First-principles data

HSE06 predicts that N on O's site next to N on O's site in HfZrO4 in Pc (polar orthorhombic phase, Hf and Zr in alternate (001) planes, charge +3, spin 1/2, on the O site with 2 Hf and 1 Zr at a mean 2.11 Å and the O site with 2 Hf and 2 Zr at a mean 2.19 Å, about C1 symmetry, nucleus: N with 1 N at 1.17 Å, 2 Hf at 2.26 to 2.70 Å and 1 Zr at 2.42 Å, part of the defect and with the most spin) has a net p spin on the atom (in its PAW sphere) of 0.300 electrons.

transition-state theory on RPBE with r²SCAN+rVV10's prefactor predicts that Bi/Cu(100), single adatom at a close-packed step (remark: the same calculation in r2SCAN+rVV10 missed its lab check on barriers) has a rate per path of hopping on the terrace (25 °C) of 5500 s⁻¹, a rate per path of hopping on the terrace (100 °C) of 280000 s⁻¹, a rate per path of hopping on the terrace (250 °C) of 2.5e+07 s⁻¹ and a rate per path of hopping on the terrace (400 °C) of 2.9e+08 s⁻¹.

PBEsol ΔSCF on r²SCAN+rVV10 geometries gives a surface Ti atom (bonded to H and 9 Ti, and to N of the adsorbate; 0.1 Å above the adsorbate-free surface's top heavy atom) beside the adsorbed product of the step NH3 → NH2* + H* (NH3 dissociates at a bond to H) on bare Ti(0001) slab (θ = 0.84 nm⁻²) (remark: its lab check passed, but had no case like this; the product may have lower forms) a core-level Ti 2p3/2 binding energy (from the Fermi level, calibrated to one measured line) of 453.85 eV and a core-level Ti 2p3/2 binding-energy shift (relative to the substrate's own line) of 0.11 eV.

HSE06 on r²SCAN geometries predicts that an In atom (neighbours O at 2.07, 2.11, 2.11, 2.18 and 2.27 Å; nearest metal Zn at 3.28 Å; 3.51 Å from the defect) at an O vacancy holding one H (charge 0; as H on metal; the missing O was bonded to 1 In and 3 Zn; nearest metals Zn at 1.8 Å, Zn at 1.9 Å, In at 2.1 Å, Zn at 2.3 Å and Zn at 3.4 Å) in InGaZnO4 (amorphous, low density, 4.75 g/cm³) (remark: not checked against measurements; a learned potential made the glass; this method's Ga and In couplings were 30 to 70% too small in two measured radicals; the isotropic part lacks core polarization; this form is never the stable one in HSE06) has an isotropic ¹¹⁵In hyperfine coupling of 34.6 MHz, a principal ¹¹⁵In hyperfine value (smallest in size) of 34.1 MHz, a principal ¹¹⁵In hyperfine value (middle in size) of 34.4 MHz and a principal ¹¹⁵In hyperfine value (largest in size) of 35.4 MHz.

ωB97M-V//r²SCAN+rVV10 gives the ligand transfer F* + AlCl(CH3)2 → Cl* + AlF(CH3)2, which hands Cl to a top Al atom (originally bonded to 5 F; already with 2 Cl in place of as many F) on (01-12) surface of α-AlF3 at its pentacoordinate site (1.92 nm² surface cell) (remark: not checked against measurements) an adsorption energy before reaction (negative if bound) of -2.19 eV.

r²SCAN with semicore states gives an O atom (bonded to 3 Ga at 1.89 to 2.04 Å) in amorphous Ga-Zn oxide (Ga:Zn = 5:1) (defect-free, quenched sample 7) (remark: such values missed their lab check; a learned potential made the glass) a quadrupole coupling C_Q of ¹⁷O of 6.22 MHz.

r2SCAN gives a single interstitial Co atom in a-Ta2O5 (q = 0, mean over supercells) (remark: a learned potential made the glass; charge or spin leaves the guest in some cells; an electronic state is unsure) a Bader charge of Co (at the start of migration) of 0.75 e, a net spin moment (at the start of migration) of 1 μB, a distance from Co to its nearest atom (at the start of migration) of 1.93 Å and a strain energy of the glass (at the start of migration) of 1.13 eV.

PBEsol + defect scattering theory predicts that interstitial O next to a vacancy of Ti in Al3Ti in I4/mmm (D022 structure) (remark: not checked against measurements) has a residual resistivity in the dilute limit (averaged over directions) of 40.1 μΩ cm per at.%.

r2SCAN predicts that brittle cleavage on a (110) plane containing an interstitial hydrogen layer in niobium in Im-3m (3.24 H atoms/nm² (1 per 4 primitive surface cells), charge-neutral supercell, cleaved between atomic layers 2.34 Å apart) has a traction (at a rigid opening of 0.25 Å) of 17.9 GPa, a traction (at a rigid opening of 0.45 Å) of 25.1 GPa, a traction (at a rigid opening of 0.65 Å) of 27.3 GPa, a traction (at a rigid opening of 0.9 Å) of 25.9 GPa, a traction (at a rigid opening of 1.4 Å) of 17.6 GPa and a traction (at a rigid opening of 2.2 Å) of 7.07 GPa.

optB88-vdW//rev-vdW-DF2 predicts that the reaction Rh(hfac)(CO)2* + H* → Rh(CO)2* + Hhfac* on Rh(100) (Hhfac: hexafluoroacetylacetone (enol), hfac: hexafluoroacetylacetonate) (remark: this method puts whole depositions too far uphill) has a reaction energy (each species adsorbed separately) of 0.10 eV.

r²SCAN+rVV10 gives Sr-doped antipolar orthorhombic Pbca Hf0.5Zr0.5O2 with 3.12% Sr on the cation sites and 1.56% charge-compensating O vacancies on the O sites (ε_xx = ε_yy = -1% referred to the polar phase's (001) plane, this phase's own lowest-energy orientation, one SQS realization, Zr16Hf15SrO63) a volume per cation site of 33.29 Å³ and a mean in-plane stress (positive if tensile) of -3.1 GPa.

r²SCAN molecular dynamics gives one impact of a neutral 35 eV Ar atom on bare Si(100)-p(2×2) surface with asymmetric dimers (normally incident, offset 0.1 Å from the centre of the widest interatomic gap at the top, straight-line path 2.00 Å from one Si 1.4 Å below the top and 0.10 Å from a second Si 2.7 Å below the top, T_s = 0 K, depth positive into the host from its highest atom, negative above) (remark: one trajectory, not a mean) a distance from the projectile to its nearest atom (at 31.1 fs) of 1.48 Å, a distance from the projectile to its nearest atom (at 38.8 fs) of 1.97 Å, a distance from the projectile to its nearest atom (at 201.2 fs) of 2.50 Å, a distance from the projectile to its nearest atom (at 369.2 fs) of 3.01 Å, a distance from the projectile to its nearest atom (at 528.2 fs) of 3.06 Å and a distance from the projectile to its nearest atom (at 651.2 fs) of 4.16 Å.